RPBE//r2SCAN+rVV10 run on α-cristobalite SiO2(101) with 4.9 single silanols per nm², reaction O-WF5* + SiH4 → O-WHF4* + SiH3F (ligand swap with a co-reactant; following O-H* + WF6 → O-WF5* + HF; the grafted W is bonded to one O of the surface), 1.63 nm² cell (remark: not checked against measurements) finished: activation barrier (from the adsorbed state) = 1.25 eV, transition-state energy (relative to the separated reactants) = 1.43 eV, reverse barrier (from the adsorbed products) = 0.59 eV, overall barrier (largest rise from any state to a later one, desorption included) = 1.43 eV
r2SCAN+rVV10//rev-vdW-DF2 run on Ta(HBr)(NH2)Br* → Ta(NH2)Br* + HBr* on TaN(10-11) (ε phase, N-term.) (remark: this method puts whole depositions too far uphill) finished: reaction energy (each species adsorbed separately) = -0.45 eV
RPBE + a Boltzmann size-effect model run on monoclinic Al8Mo3 (#12), averaged over orientations, single crystal with fully diffuse surfaces (remark: not checked against measurements; its bulk resistivity comes from a calculation that missed its lab check; it has a gap in HSE06, so may be no metal) finished: square-wire resistivity at 295 K (5 nm wide) = 1370 μΩ cm, square-wire resistivity at 295 K (10 nm wide) = 850 μΩ cm, square-wire resistivity at 295 K (20 nm wide) = 571 μΩ cm, square-wire resistivity at 295 K (50 nm wide) = 386 μΩ cm
DFT (PBEsol) run on TaIrTe4 (Pmn21), r2SCAN structure, axes a < b < c (remark: without dispersion, so weakly bound layers or chains may lie too far apart; its Fermi surface is small, so slight doping could change this greatly) finished: ballistic conductance per area (across the (001) plane) = 0.0279 ×10¹⁵ S/m², ballistic conductance per area (across the (100) plane) = 0.0782 ×10¹⁵ S/m², ballistic conductance per area (across the (010) plane) = 0.0220 ×10¹⁵ S/m², ballistic conductance per area (across the (110) plane) = 0.0751 ×10¹⁵ S/m², ballistic conductance per area (across the (101) plane) = 0.0762 ×10¹⁵ S/m², ballistic conductance per area (across the (011) plane) = 0.0261 ×10¹⁵ S/m²
r2SCAN meta-GGA run on ferroelectric orthorhombic HfO2, fluorine interstitial (F(i)) finished: distance from the F atom to its nearest neighbour, Hf (charge +1) = 2.05 Å
r2SCAN ΔSCF on r2SCAN+rVV10 geometries run on bare Mo(110), C atom (in CH3O; bonded to 3 H and O) of reacted Si(nPr)(OMe)3 (split into C5H13O2Si (on Mo) and CH3O (on Mo)), coverage 0.65 per nm² (remark: not checked against measurements; other products may be lower) finished: core-level C 1s binding-energy shift (relative to C bonded to 3 H and O in gaseous Si(nPr)(OMe)3, after adding the adsorbate-free surface's work function) = -1.30 eV, initial-state part of the C 1s shift (relative to C bonded to 3 H and O in gaseous Si(nPr)(OMe)3, after adding the adsorbate-free surface's work function) = 1.30 eV, final-state (screening) part of the C 1s shift (relative to C bonded to 3 H and O in gaseous Si(nPr)(OMe)3, after adding the adsorbate-free surface's work function) = -2.60 eV
HSE06 on r2SCAN geometries run on a-InGaZnO4 (cooling rate 3 K/ps), O atom (bonded to 1 Ga and 2 Zn; 3.94 Å from the defect) at interstitial H (charge -1; as a hydroxyl; nearest metals Zn at 2.5 Å, Ga at 2.7 Å, Ga at 2.8 Å, Zn at 2.8 Å and In at 2.9 Å) (remark: such values missed their lab check; a learned potential made the glass; metals trap two of the electrons, and in HSE06 such forms are almost never as stable as charge +1) finished: quadrupole coupling C_Q of ¹⁷O = 5.31 MHz
DFT (PBEsol) run on W vacancy on Si-terminated W5Si3-type W5Si3(110), ideal cut (remark: the same calculation in r2SCAN missed its lab check on pure metals' adatoms; its lowest form is Si vacancy plus Si on W's site; may not be converged with the cell's size; another, rearranged cut of this plane is lower) finished: migration barrier (along [001]) = 4.35 eV, activation energy of diffusion, formation plus migration (along [001], stoichiometric crystal at 300 °C) = 6.09 eV, saddle-point energy relative to the unreconstructed defect (along [001]) = 4.21 eV
PBEsol (partly with r2SCAN force constants) + T-matrix and Boltzmann transport run on 4H-SiC, platinum atom occupying a carbon lattice site (Pt(C)), 4H polytype, quasi-cubic (k) C site, charge +2, no free-carrier scattering, 1e20 defects/cm³, averaged over directions (remark: the same calculation in r2SCAN missed its lab check on dopants that give free carriers; the defect's scattering is probably a little low; from a small supercell, whose images affect the defect strongly) finished: lattice thermal conductivity at 300 K (free paths limited by boundaries to 20 nm) = 23.0 W/(m K), lattice thermal conductivity at 300 K (free paths limited by boundaries to 100 nm) = 46.5 W/(m K), lattice thermal conductivity at 300 K (free paths limited by boundaries to 1000 nm) = 71.1 W/(m K)
optB88-vdW//rev-vdW-DF2 run on the reaction Ru(Me-amd)2(CO)2(g) + SiH4(g) → Ru(s) + SiH3N(C(CH3)(NCH3))(CH3)(g) + CH3NHCHCH2(g) + CH2NH(g) + 2 CO(g), Me-amd: N,N'-dimethylacetamidinate (remark: this method missed its lab check, putting depositions too far uphill) finished: electronic reaction energy = 2.68 eV, reaction free energy with each gas at 1 bar (200 °C) = 0.35 eV, reaction free energy with each gas at 1 bar (300 °C) = -0.11 eV, reaction free energy with each gas at 1 bar (400 °C) = -0.57 eV
a collision-limit estimate on r2SCAN-D4//PBE0-D3(BJ) run on the gas-phase reaction PF4 → PF3 + F (remark: not checked against measurements) finished: log10 of an upper bound on the high-pressure rate constant in s⁻¹ (200 °C) = -12.5, log10 of an upper bound on the high-pressure rate constant in s⁻¹ (300 °C) = -7.4, log10 of an upper bound on the high-pressure rate constant in s⁻¹ (400 °C) = -3.9
r2SCAN+rVV10 run on CoSi2(111) (bare, Si-Co-Si termination), surface Si atom (bonded to 4 Co and 2 Si, and to C of the adsorbate; 1.4 Å below the adsorbate-free surface's top heavy atom) beside reacted CF2 (split into CF (on Co and Si) and F (on Si)), coverage 0.91 per nm² (remark: other products may be lower) finished: shortest bond length Si-Co = 2.25 Å, longest bond length Si-Co = 2.31 Å, shortest bond length Si-Si = 2.58 Å, longest bond length Si-Si = 2.59 Å, bond length Si-C (to the adsorbate) = 2.06 Å
r2SCAN+rVV10 run on H-capped Si(100)-(2×1) dimer surface, one H per dimer atom, after Cl substitution of 6.8 H per square nanometre, removal of one surface atom as SiCl4(g), 1.18 nm² cell (remark: not checked against measurements; an upper bound) finished: removal energy (at the easiest site found, with any ligands taken from the surface) = 5.92 eV
B2GP-PLYP-D3(BJ)//ωB97X-D3(BJ) run on removal of one hydrogen atom from an isolated RuH2(CO)3 molecule to leave RuH(CO)3 (remark: not checked against measurements) finished: bond dissociation energy at 0 K = 2.94 eV
transition-state theory on optB88-vdW//r2SCAN+rVV10 run on bare Cu(111), reaction [C4H10O3P]* + Ru(dmbd)(CO)3 → [C4H10O3P]Ru(dmbd)(CO)2* + CO (Ru(dmbd)(CO)3 = tricarbonyl(2,3-dimethylbutadiene)ruthenium) at a full inhibitor layer of butylphosphonic acid (bound by BuPO3H2 → PC4H10O3* + ½ H2; 5.4 per nm²), 1.48 nm² cell, gas at 10 Pa (remark: not checked against measurements; from a constrained structure, not a true saddle; with estimated vibrations) finished: log10 of the rate constant of the reaction from the adsorbed state in s⁻¹ (250 °C) = -43.4
LDA on r2SCAN+rVV10 geometries run on shorted ferroelectric capacitor with P4mm PbTiO3(001) meeting the terminal Co plane of CoAl(001) at both interfaces, 17 cation planes thick, ending in TiO2, CsCl-type CoAl strained to fit the film, abrupt single-domain model (remark: the same calculation in HSE06 missed its lab check; carriers spilled into the film in r2SCAN+rVV10, so barriers and fields reflect a pinned band edge, not the interface) finished: electron barrier (interface that the polarization points away from) = 0.65 eV, electron barrier (interface that the polarization points toward) = -0.30 eV, hole barrier (interface that the polarization points away from) = 0.94 eV, hole barrier (interface that the polarization points toward) = 1.90 eV